| Crystal | System | Theory | Remark | Gibbs energy of the product complex relative to the separated reactants (25 °C) [kJ/mol] |
|---|---|---|---|---|
| HF₂⁻-induced Si–Si cleavage of SiH₂(OH)-SiH(SiH₃)₂ in water (cluster model for Si) | with 3 extra explicit water molecules and 1 M etchant, via an associative route | r2SCAN-D4/SMD//B3LYP-D4 | this method missed its lab check | -90.2 |
| the aqueous cleavage of the Sn-O bond of Sn(OH)3-OZn(OH)(H2O)2 (a cluster model of an oxide of In, Ga, Zn or Sn, such as IGZO or ITO) by H2O2 (keeping its O-O bond) | 3 further explicit waters, etchant at 1 mol/L, a path on which the metal first binds the new group | ωB97M-V/SMD//B3LYP-D4 | this method missed its lab check; includes the metal's uptake of water; the metal may hold too few waters; forms with a further bridge, which can be much lower, were left out | -52.6 |
| neutral Si–N hydrolysis of SiF₃-NHSiH₃ (Si3N4 cluster model) in water | neat H₂O, associative path, 3 added explicit H₂O | ωB97M-V/SMD//B3LYP-D4 | this method missed its lab check | -48.3 |
| Si–O bond cleavage in Si(OSiH₃)F₂-OSiH₃ (a cluster model of SiO₂) by NH₂O⁻ in aqueous solution | with 3 extra explicit water molecules and 1 M etchant, via an associative route | ωB97M-V/C-PCM//B3LYP-D4 | this method missed its lab check | -38.7 |
| reaction of the F⁻ anion with Si(NH₂)₃–N(CH₃)SiH₃ (model compound for SiCN) that cleaves the Si–N linkage in water | with 3 extra explicit water molecules and 1 M etchant, via an associative route | r2SCAN-D4/SMD//B3LYP-D4 | this method missed its lab check | -4.5 |
| attack by H₂O₂, with retention of its O–O bond, that ruptures the In–O bond of an In(OH)₂(H₂O)-OIn(OH)₂(H₂O) cluster representing In₂O₃ in aqueous medium | 3 additional explicit water molecules, 1 M etchant, pathway in which the metal first binds the incoming group | r2SCAN-D4/SMD//B3LYP-D4 | this method missed its lab check; includes the metal's uptake of water; the metal may hold too few waters; forms with a further bridge, which can be much lower, were left out | -24.3 |
| attack of H₃PO₄ on Si(OH)₃-OTi(OH)₃ (a cluster representing titanium silicate) that breaks the Si–O bond in water | with 3 extra explicit water molecules and 1 M etchant, via an associative route | ωB97M-V/SMD//B3LYP-D4 | this method missed its lab check; includes the metal's uptake of water; the metal may hold too few waters; forms with a further bridge, which can be much lower, were left out | 24.0 |
| aqueous cleavage of the Sb-O bond of Sb(OH)2-OSb(OH)2 (a cluster model of the native oxide of a III-V compound of Sb) by acid hydrolysis with H3O⁺ | with 3 extra explicit water molecules and 1 M etchant, via an associative route | ωB97M-V/C-PCM//B3LYP-D4 | this method missed its lab check; probably too high, as the hydronium must stay beside the bond | 21.5 |
| the aqueous cleavage of the Ge-Ge bond of GeF3-GeH3 (a cluster model of germanium) by F⁻ | 3 further explicit waters, etchant at 1 mol/L, associative path | ωB97M-V/C-PCM//B3LYP-D4 | this method missed its lab check | -34.6 |
| reaction of the silicon oxynitride model cluster Si(OSiH₃)₂(NH₂)-NHSiH₃ with H₃PO₄ in water to break the Si–N bond | with 3 extra explicit water molecules and 1 M etchant, via an associative route | ωB97M-V/C-PCM//B3LYP-D4 | this method missed its lab check | -23.0 |
| aqueous-phase acidic hydrolysis of the silicon–nitrogen bond by H₃O⁺ in silicon nitride modeled as the Si(NH₂)₃-NH₂ cluster | with 3 extra explicit water molecules and 1 M etchant, via an associative route | ωB97M-V/SMD//B3LYP-D4 | this method missed its lab check | -132.9 |
| aqueous cleavage of the Si-O bond of SiF2-O in the ring SiF2O(SiH2O)4 (a cluster model of SiO2) by F⁻ | with 3 extra explicit water molecules and 1 M etchant, via an associative route | ωB97M-V/C-PCM//B3LYP-D4 | this method missed its lab check | -9.0 |
| aqueous cleavage of the Si-O bond of Si(OH)3-OCH3 (a cluster model of deposited SiO2) by HF2⁻ | with 3 extra explicit water molecules and 1 M etchant, via an associative route | ωB97M-V/C-PCM//B3LYP-D4 | this method missed its lab check | -3.2 |
| the aqueous cleavage of the Al-O bond of Al(OH)F(H2O)-OAl(OH)2(H2O) (a cluster model of Al2O3) by H2O2 (keeping its O-O bond) | 3 further explicit waters, etchant at 1 mol/L, a path on which the metal first binds the new group | PBE0-D3(BJ)/SMD//B3LYP-D4 | this method missed its lab check; includes the metal's uptake of water; the metal may hold too few waters; forms with a further bridge, which can be much lower, were left out | 7.2 |
| the aqueous cleavage of the Si-N bond of Si(NH2)F2-N(SiH3)2 (a cluster model of silicon nitride) by HF2⁻ | 3 further explicit waters, etchant at 1 mol/L, associative path | LC-ωPBE-D3(BJ)/SMD//B3LYP-D4 | this method missed its lab check | -93.1 |
| aqueous cleavage of the In-O bond of [In(OH)3-OSi(OH)3]⁻ (a cluster model of a silicate of In) by HF with H3O⁺ | with 3 extra waters treated explicitly, 1 mol L⁻¹ preassembled etchant, metal first coordinates the incoming group | PBE0-D3(BJ)/SMD//B3LYP-D4 | this method missed its lab check; includes the metal's uptake of water; the metal may hold too few waters; forms with a further bridge, which can be much lower, were left out | -81.0 |